optPBE-vdW predicts that a neutral Al-on-Sc antisite (8-fold site) in Sc4Ag2ZnAl (R-3m) (32-atom cell) has an electronic density of states near the Fermi level (within about 0.4 eV) of 0.914 states/eV per atom.

WC gives the Er2Mg (001) surface (#139) (6.6 Å film) (remark: doubtful: it includes the strain energy of another functional's geometry) a surface energy of 0.82 J m-2.

r2SCAN+SOC predicts that the neutral Sb self-interstitial in In4PSb3 (#160) (32-atom cell) (remark: doubtful: a label or description may not fit the structure that was computed) has an electronic density of states near the Fermi level (within about 0.4 eV) of 0.113 states/eV per atom.

PBEsol gives the LaCa (110) surface (#129) (10.5 Å film) (remark: doubtful) an electronic density of states near the Fermi level (within about 0.2 eV) of 1.547 states/eV per atom.

LDA predicts that the (10-10) surface of Mg2Tl (P-62m) (21.1 Å film) (remark: doubtful: it includes the strain energy of another functional's geometry) has a surface energy of 0.67 J m-2.

HSE06 predicts that KAgO2 (Pmmm) has a calculated widest gap in the density of states around EF of 2.255 eV and a calculated E_gap (HOMO-LUMO) of 2.255 eV.

PBEsol predicts that a neutral Mg vacancy in MgAc2O4 (I4/mmm) (35-atom cell) (remark: doubtful: the moment doesn't fit the electron count, so bands are partly filled on this k-mesh) has a total magnetization of the cell of 1.639 μ_B and a largest single-site spin moment (m_max) of 0.216 μ_B.

HSE06 gives VTi3O6 (#146) (remark: doubtful: it includes the strain energy of another functional's geometry) a ΔHf of -3.06 eV per atom.

WC gives the AlRbO2 (110) surface (#122) (4.0 Å film) a calculated band gap Eg of 2.69 eV.

HSE06 gives Ge4RuP4 (#1) a calculated widest gap in the density of states around EF of 1.928 eV and a calculated E_gap (HOMO-LUMO) of 1.928 eV.

r2SCAN+rVV10 predicts that TaHfVC3 (#107) has an electronic density of states near the Fermi level (within about 0.2 eV) of 0.468 states/eV per atom.

HISS gives the In3Se4 (010) surface (#12) (9.9 Å film) (remark: doubtful: a missing or small moment may come from starting with too little spin, or none) a calculated band gap Eg of 0.00 eV. In experiments on In3Se4 (phase not stated), the optical gap is 0.55 eV (approximate, self-doped n-type).

LDA gives Nb on the Si site in Si2N2O (#36) (1 in 16) a total magnetization of the cell of 1 μ_B.

rev-vdW-DF2 gives a (110) film of Fe5CoNi4 (about 8 Å thick ({310} on the underlying tetragonal axes)) a work function Φ of 4.49 eV.

GAM predicts that the CuRhCa3 (001) surface (#59) (6.5 Å film) has a calculated band gap Eg of 0.00 eV.

HSE06 predicts that Cl substituting for Se in Sc2SeS (P63/mmc) (1 in 8) has a ΔE_sub of 1.18 eV.